DFT results

With r²SCAN, we obtain for hexagonal WSr3N3 (P63/m) a N(E_F) with SOC of 0.12 per eV per atom.
Calculations on rhombohedral MnCaNa2F6 (R3) with r2SCAN+U yield a d_NN(Mn–F) of 2.11 Å, a d_NN(Ca–F) of 2.22 Å and a d_NN(Na–F) of 2.24 Å.
With r²SCAN, we obtain for trigonal NpYSrO6 (P-31c) a principal EFG component V_zz at the Np site of 30.5 ×10²¹ V/m², a η_Q(Np) of 0.00, a principal EFG component V_zz at the O site of 3.06 ×10²¹ V/m², a η_Q(O) of 0.18, a magnitude of e²qQ/h at the O site of 1.89 MHz and a max. NQR freq. (O) of 0.564 MHz.
With r²SCAN, we obtain for orthorhombic SnAgLa (Pnma) a tin 5s occupation number per atom of 1.4, a normalized first moment of the occupied Sn 5s projected density of states about E_F of -7.51 eV, a tin 5p occupation number per atom of 3.2 and a normalized first moment of the occupied Sn 5p projected density of states about E_F of -2.02 eV.
Calculations on orthorhombic Ga2PtSr (Cmcm) with r²SCAN yield a ⟨V_Bader⟩(Sr) of 18.9 Å3, a ⟨V_Bader⟩(Pt) of 27.6 Å3 and a ⟨V_Bader⟩(Ga) of 20.4 Å3.
With r²SCAN, we obtain for trigonal Ag2LaSrGe2 (P-3m1) a magnitude of e²qQ/h at the La site of 9.94 MHz, a max. NQR freq. (La) of 2.13 MHz, a principal EFG component V_zz at the Ag site of 14.6 ×10²¹ V/m², a η_Q(Ag) of 0.00, a principal EFG component V_zz at the Ge site of -4.45 ×10²¹ V/m² and a η_Q(Ge) of 0.00.
With r²SCAN, we obtain for RuAl12 (Im-3) a CIE L* of 88, an a* (CIELAB colour) of 1, a CIE b* of -1 and a metric chroma C*_ab of 1.
Calculations on trigonal TiZrCSb (P-3m1) with r²SCAN yield a normalized first moment of the occupied Sb 5s projected density of states about E_F of -9.95 eV, an antimony 5p occupation number per atom of 3.5 and a normalized first moment of the occupied Sb 5p projected density of states about E_F of -3.57 eV.